First-principles data

When the aqueous cleavage of the Si-H bond of Si(SiH3)3-H (a cluster model of silicon) by HF with H3O⁺ (3 further explicit waters, etchant at 1 mol/L, its parts already together, direct path with no adduct) is calculated with ωB97M-V/SMD//B3LYP-D4 (remark: this method missed its lab check), the Gibbs energy barrier at 25 °C (largest rise from the reactants or any minimum reached first) is 113.8 kJ/mol and the log10 of the Eyring rate per bond in s⁻¹ (25 °C, 1 mol/L of preassociated etchant) is -7.1. When the aqueous cleavage of the Si-N bond of SiCl(OH)2-NHSiH3 (a cluster model of nitride with leftover Cl) by water (helped by H3PO4) (3 further explicit waters, etchant at 1 mol/L, associative path) is calculated with ωB97M-V/SMD//B3LYP-D4 (remark: this method missed its lab check; ωB97M-V's Si-N barriers are far below those from measured etch rates), the Gibbs energy barrier at 25 °C (largest rise from the reactants or any minimum reached first) is 48.8 kJ/mol, the log10 of the Eyring rate per bond in s⁻¹ (25 °C, 1 mol/L of etchant) is 4.2 and the log10 of the second-order Eyring rate constant per bond in L mol⁻¹ s⁻¹ (25 °C, dilute limit) is 4.2.